Simulation summary

[r²SCAN] yttrium aluminum nitride (YAl3N4) (Cm), point defect Cu_Al, an ordered alloy, on the 2a site with 4 N neighbours at a mean 1.96 Å (remark: this charge state isn't settled): shortest Cu–N separation, defect charge 0 = 1.88 Å, Cu displacement from the ideal lattice site, charge state 0 = 0.58 Å